With scattering in proportion to the density of states in r²SCAN with spin-orbit coupling, we obtain for Ir2SnSb4Te (Pnnm) (temperature: 900, doping: 20) a thermopower at 900 K for electron doping of 10²⁰ cm⁻³ in the DOS scattering model of -91 μV/K and a Seebeck coefficient α at 900 K for 10²⁰ cm⁻³ hole doping with relaxation time τ ∝ 1/DOS of -6 μV/K.